Calculated properties

amorphous In-Ga-Zn-O (In:Ga:Zn = 2:3:1), O atom (bonded to 3 Ga; 3.72 Å from the defect) at interstitial H (charge -1; as H on metal; nearest metals Ga at 1.6 Å, In at 2.2 Å, Ga at 3.0 Å, Zn at 3.0 Å and Ga at 3.3 Å)
functional: r²SCAN
remark: not checked against measurements; a learned potential made the glass; usually not the lowest form at this charge; includes a lasting rearrangement of the glass; without the cell's charged background, about 0.2 eV higher per unit of positive charge; with the core hole its sign may differ
initial-state O 1s core-level binding energy shift relative to the O average in the defect-free film: 0.84 eV
defect-induced initial-state shift in the O 1s binding energy of the same atom: 0.03 eV

cleavage of adsorbed SiI$_{3}$N(CH$_{3}$)$_{2}$ into adsorbed SiI$_{2}$N(CH$_{3}$)$_{2}$ and one I adatom on the Si-terminated (021) face of TiSi$_{2}$ in the C49 structure (lattice constants ordered a < c < b)
functional: rev-vdW-DF2
silicon-iodine distance in the activated complex (bond being broken): 2.92 angstrom
abs(ν$_{imag}$) at the TS, rigid slab: 61 cm⁻¹
net QTAIM charge on the adsorbate in the transition state: -0.27 e
ZPE correction to E$_{a}$,fwd: -0.03 eV

Ga$_{2}$O$_{3}$ with an amorphous structure, O atom (bonded to 3 Ga; 3.19 Å from the defect) at an O vacancy holding one H (charge -1; as H on metal; the missing O was bonded to 3 Ga; nearest metals Ga at 1.6 Å, Ga at 1.9 Å, Ga at 2.4 Å, Ga at 3.2 Å and Ga at 3.5 Å)
functional: HSE06 on r²SCAN geometries
remark: such values missed their lab check; a learned potential made the glass; metals trap two of the electrons, and in HSE06 such forms are almost never as stable as charge +1
¹⁷O C_Q: 5.45 MHz

pristine W(110), reaction HfCp(NMe2)3 → C11H22HfN3* + H* (by C-H scission; HfCp(NMe2)3 = (cyclopentadienyl)tris(dimethylamido)hafnium) at a full inhibitor layer of diethyl sulfide (bound by Et2S → C2H5S* + C2H5*; 2.7 per nm²), 1.48 nm² slab cell, gas phase at 10 Pa
functional: transition-state theory on r²SCAN+rVV10
remark: not checked against measurements; assumes that the H is carried off; the inhibitors move aside, over an unknown barrier; with estimated vibrations
common logarithm of the net per-site reaction rate in s⁻¹ at 150 °C, competition from other reactions ignored: -15.1
common logarithm of the net per-site reaction rate in s⁻¹ at 250 °C, competition from other reactions ignored: -13.6
common logarithm of the net per-site reaction rate in s⁻¹ at 350 °C, competition from other reactions ignored: -12.5